First-principles data

Cd2PtAg (P4/mmm), on the lattice of Mg2PtAg
functional: SCAN+rVV10
density of states within about 0.2 eV of the Fermi energy: 0.301 states/eV per atom
average Fermi velocity: 10.15 10⁵ m/s

L12 Au3Cu, +2% equibiaxial strain in (110)
functional: HISS
remark: doubtful: the k-mesh, or the interpolation on it, may be too coarse
density of states within about 0.2 eV of the Fermi energy: 0.265 states/eV per atom
average Fermi velocity: 10.52 10⁵ m/s

rhombohedral SnGeSi6 (R3m, No. 160)
functional: r²SCAN
V/N: 22 A^3/atom

monoclinic Ta2NbGeSi5 (C2, No. 5)
functional: GGA-PBEsol
formation energy per atom: -0.6 eV/atom

tetragonal ZnCuO2 (P4/mmm, No. 123)
functional: HSE06+D3(BJ)
computed band-gap energy: 0.0 eV

monoclinic LaCuSe2 (C2/m, No. 12)
functional: PET-OMAD-S (machine-learned potential)
compression modulus: 46 GPa

L12 HfPt3
functional: DFT-LDA
formation energy per atom: -1.1 eV/atom
observed: HfPt3 (P63/mmc): formation enthalpy = -513 kJ/mol (298 K)

monoclinic Lu2Si2O7 (C2/m, No. 12)
functional: PBEsol+D3(BJ)
formation energy per atom: -3.3 eV/atom

monoclinic Ba2Cu2STeSe (Cm, No. 8)
functional: vdW-DF-cx
V/N: 25 A^3/atom

trigonal Cd2ZnS2Te (P3m1, No. 156)
functional: Stillinger-Weber (force field)
lowest Γ-point phonon frequency excluding acoustic modes (imaginary reported as negative): 61.76 cm^-1

tetragonal BeCu2GeTe4 (I-42m, No. 121)
functional: mBEEF
remark: doubtful: it includes the strain energy of another functional's geometry
formation energy per atom: -0.2 eV/atom

monoclinic Rb2Zn2OSe2 (C2/m, No. 12)
functional: HISS
me*: 0.24 m0

tetragonal TaTe4 (P4/mcc, No. 124), shear strain of +3.38% between the [110] and [001] directions
functional: BEEF-vdW
remark: without LO-TO splitting
highest-frequency Γ mode without LO–TO splitting: 172 cm^-1

alpha-Sn (Fd-3m, No. 227), -2.4% equibiaxial strain in (001)
functional: r²SCAN
density of states within about 0.2 eV of the Fermi energy: 0.029 states/eV per atom
E_strained − E_unstrained: 9.327 meV/atom
average in-plane normal stress (+ tensile, − compressive): -1.820 GPa

tetragonal ScRh2Ni (P4/mmm, No. 123), lattice fixed to that of ScRh2Pt
functional: r²SCAN
average nearest-neighbor distance: 2.766 Å
mean distance d_avg of the 12 nearest atoms from the Ni site: 2.773 Å

tetragonal AgNiZn2 (P4/mmm, No. 123)
functional: HSE03
computed band-gap energy: 0.0 eV

MgCdGe2P4 (I-4)
functional: GGA-PBEsol
θD from elastic constants: 350.6 K

Sn4Se5 (I4/m)
functional: MACE-MPA-0 (machine-learned potential)
remark: without LO-TO splitting
highest-frequency Γ mode without LO–TO splitting: 128 cm^-1

orthorhombic Ag2InF5 (Immm, No. 71)
functional: CAM-B3LYP
computed lowest direct band-gap energy E_dir: 5.986 eV

AlIn3S6 (Cm)
functional: PET-OMat-S+D3(BJ) (machine-learned potential)
aggregate shear-wave velocity VS: 1.933 km/s
θD from elastic constants: 210.7 K

KBiSeTe (R3m)
functional: PET-MAD-S 1.6 (machine-learned potential)
lowest Γ-point phonon frequency excluding acoustic modes (imaginary reported as negative): 58.65 cm^-1
mean κ_lat (T = 300 K): 1.167 W m⁻¹ K⁻¹
κph(300 K) perpendicular to the c axis: 1.314 W m⁻¹ K⁻¹
phonon thermal conductivity along the c-axis at 300 K: 0.871 W m⁻¹ K⁻¹
average κL at 300 K (isotopically pure): 1.169 W m⁻¹ K⁻¹

tetragonal YZrIr2Al (I-4m2, No. 119), -1.2% [001] uniaxial strain
functional: HSE
remark: without LO-TO splitting
highest-frequency Γ mode without LO–TO splitting: 337 cm^-1

orthorhombic Sb4O4TeS (Cmmm, No. 65)
functional: SevenNet-0 (machine-learned potential)
formation energy per atom: -0.8 eV/atom

rhombohedral CsRb2BiF6 (R3, No. 146), +0.5% equibiaxial strain in (0001)
functional: PET-MAD-S 1.6 (machine-learned potential)
V/N: 23 A^3/atom

trigonal SnS (P3m1, No. 156), +1.5% equibiaxial strain in (0001)
functional: HSE
computed lowest direct band-gap energy E_dir: 1.630 eV
observed: unstrained SnS (α, orthorhombic): smallest direct gap = 1.3 eV

tetragonal CoCuAl (P4/nmm, No. 129)
functional: GGA-PBEsol
lowest Γ-point phonon frequency excluding acoustic modes (imaginary reported as negative): 135.5 cm^-1

tetragonal AgInI4 (I-4, No. 82)
functional: GGA-PBEsol
static dielectric constant: 7

monoclinic Lu3Bi2SbO6 (C2/m, No. 12)
functional: r²SCAN+D3(BJ)-ATM
V/N: 17 A^3/atom

trigonal Pt3TeSe5 (P3m1, No. 156)
functional: DFT-LDA
density of states within about 0.2 eV of the Fermi energy: 0.318 states/eV per atom

trigonal Cs3F2Cl (P-3m1, No. 164)
functional: HSE
computed band-gap energy: 6.3 eV

tetragonal SrMn2C2 (I4/mmm, No. 139)
functional: GGA-PBEsol
remark: doubtful: it relaxed to a cell whose proportions differ from the given one's by over 8%; without LO-TO splitting
highest-frequency Γ mode without LO–TO splitting: 618 cm^-1

Ba2Zn2OSe2F2 (I4/mmm)
functional: DFT-LDA
isotropic shear modulus μ (Hill approximation): 36.50 GPa
polycrystalline Young's modulus (Hill): 95.26 GPa
second-order elastic constant C11: 136.8 GPa
second-order elastic constant C12: 87.13 GPa
second-order elastic constant C13: 57.23 GPa